According to DFT-LDA, Rh2MoO6 [P42/mnm] (remark: doubtful: it includes the strain energy of another functional's geometry) has a formation energy per atom of -1.7 eV/atom.
According to MACE-MPA-0 (machine-learned potential), substitutional iodine on the selenium site (ISe) (site 2 of 2) in rhombohedral Zn4SSeTe2 [R3m] (1 in 6) has a substitution energy E_sub of 0.7 eV.
At the r2SCAN+SOC level, Mg2LaPt [Cmcm] shows a density of electronic states g(E) within roughly 0.2 eV on either side of the Fermi level of 0.505 states/eV per atom.
According to HSE06 hybrid DFT, orthorhombic MgCdTe2 [Fdd2] has a unit cell dimension a of 9.198 Å, a length of lattice vector b of 9.198 Å, a lattice parameter c of 13.04 Å, a theoretical density of 4.720 g/cc, an average nearest-neighbor distance of 2.806 Å and a mean interatomic distance between cadmium and its 4 nearest neighbouring atoms of 2.844 Å.
At the mBEEF level, the (110) surface of Au3In2Bi2 [C2/m] (8.1 Å film) (remark: doubtful: it includes the strain energy of another functional's geometry) shows a surface energy γ of 0.4 J/m^2.
According to r2SCAN meta-GGA, the (1 0 0) facet of orthorhombic RbLi2F3 [Immm] (5.8 Å film) has an E_vac − E_VBM of 7.1 eV.
At the MS1 level, B substituting for C in Ti2CSb [R-3m] (1 in 7) (remark: doubtful: it includes the strain energy of another functional's geometry) shows a substitution energy E_sub of 0.7 eV.
At the optB88-vdW level, La2Ag4ZnAl3 [C222] shows a density of electronic states g(E) within roughly 0.4 eV on either side of the Fermi level of 0.675 states/eV per atom.
At the r2SCAN+D3(BJ) level, a neutral vacant ruthenium site (VRu) in trigonal ruthenium(III) iodide [P-31m] (24-atom cell) shows a mean radial shift ⟨Δr⟩ of the defect's first neighbours (negative if inward) of 0.081 Å and a maximum change in position of a host atom of 0.115 Å.
According to GGA-PBEsol, a neutral Os vacancy in ScOsGe [P-62m] (27-atom cell) has a density of electronic states g(E) within roughly 0.4 eV on either side of the Fermi level of 0.393 states/eV per atom.
At the r2SCAN+SOC level, the (0 1 0) facet of orthorhombic HfZr2Rh3 [Immm] (8.7 Å film) shows a work function Φ of 4.1 eV.
At the GGA-PBEsol level, a neutral Mn vacancy in MnGaAl [P42/mmc] (24-atom cell) shows a density of electronic states g(E) within roughly 0.4 eV on either side of the Fermi level of 0.606 states/eV per atom, a spin polarization ratio near the Fermi energy of -3.96 %, a net magnetic moment of the simulation cell (spin only) of 5.677 μB and a highest spin moment of any atom of 1.735 μB.
According to r2SCAN meta-GGA, trigonal NbMo2CrC2 [P3m1] (remark: doubtful: the average over energy may be far from the value at the Fermi level itself, and can even change the other way) has a density of electronic states g(E) within roughly 0.4 eV on either side of the Fermi level of 0.552 states/eV per atom.
According to HISS, the (0 1 0) facet of orthorhombic YWN3 [Pmc2_1] (17.7 Å film) has an E_vac − E_VBM of 5.9 eV.
According to HSE12+SOC, the (10-10) facet of trigonal Ba2MgF6 [P-3m1] (9.9 Å film) has a computed Eg^dir of 7.312 eV.
According to r2SCAN+D3(BJ), Rh substituting for Mg in wurtzite MgTe [P63mc] (1 in 18) has a net magnetic moment of the simulation cell (spin only) of 3 μB and a highest spin moment of any atom of 1.702 μB.
According to GGA-PBEsol, substitutional nitrogen on the oxygen site (NO) (site 3 of 3) in monoclinic lutetium pyrogermanate [C2/m] (1 in 21) has a net magnetic moment of the simulation cell (spin only) of 1 μB and a highest spin moment of any atom of 0.612 μB.
At the r2SCAN+rVV10 level, the (100) surface of CuNiO2 [C2/m] (4.8 Å film) (remark: doubtful) shows an E_vac − E_VBM of 5.1 eV.
According to GGA-PBEsol, orthorhombic Co5Ni3B4 [Amm2] has a magnetic moment of 0.3 μB per atom.
At the GGA-PBEsol level, substitutional iron on the tantalum site (FeTa) in L12 TaRh3 [Pm-3m] (1 in 8) shows a substitution energy E_sub of 2.6 eV.
According to rMS-RPBEl, the (0 0 1) facet of orthorhombic LaPdSn2 [Cmcm] (9.3 Å film) has a density of electronic states g(E) within roughly 0.2 eV on either side of the Fermi level of 0.547 states/eV per atom.
According to r2SCAN meta-GGA, a (100)-oriented film of NbW8 (about 10 Å thick, with Mo for the outermost W) has a work function Φ of 4.0 eV.
At the r2SCAN meta-GGA level, a neutral Si-on-Ge antisite (site 2 of 2) in Ge2Si3C3 [Pm] (32-atom cell) shows a density of electronic states g(E) within roughly 0.4 eV on either side of the Fermi level of 0.143 states/eV per atom.
According to HSE06 hybrid DFT, tetragonal Rb2GeCl4Br2 [I4/mmm] has a computed largest energy gap near the Fermi level of 2.620 eV and a computed ε(lowest unoccupied) − ε(highest occupied) of 2.617 eV.